Calculated properties

tetragonal BaTiO3 (space group P4mm), La on Ba's site | r2SCAN meta-GGA (remark: the perfect host is probably unstable at 0 K) | distance from the La atom to its nearest neighbour, O (charge +1): 2.56 Å | displacement of the La atom from the lattice site (charge +1): 0.17 Å
HfSiO4 (space group I41/amd), La on Hf's site | DD-RSH-CAM | distance from the La atom to its nearest neighbour, O (charge +1): 2.23 Å | displacement of the La atom from the lattice site (charge +1): 0.22 Å | distance from the La atom to its nearest neighbour, O (charge 0): 2.30 Å | displacement of the La atom from the lattice site (charge 0): 0.01 Å | distance from the La atom to its nearest neighbour, O (charge -1): 2.30 Å | displacement of the La atom from the lattice site (charge -1): 0.01 Å
MgAl2O4 spinel (space group Fd-3m), La on Al's site | HSE06 hybrid DFT (remark: this charge state isn't settled) | distance from the La atom to its nearest neighbour, O (charge +1): 2.21 Å | displacement of the La atom from the lattice site (charge +1): 0.01 Å | distance from the La atom to its nearest neighbour, O (charge 0): 2.28 Å | displacement of the La atom from the lattice site (charge 0): 0.01 Å | distance from the La atom to its nearest neighbour, O (charge -1): 2.31 Å | displacement of the La atom from the lattice site (charge -1): 0.01 Å
zincite (zinc monoxide), lanthanum at the zinc position (La_Zn) | r2SCAN meta-GGA | distance from the La atom to its nearest neighbour, O (charge +1): 2.25 Å | displacement of the La atom from the lattice site (charge +1): 0.02 Å
B-Ta2O5 (space group C2/c), La on Ta's site | r2SCAN meta-GGA | distance from the La atom to its nearest neighbour, O (charge -2): 2.20 Å | displacement of the La atom from the lattice site (charge -2): 0.25 Å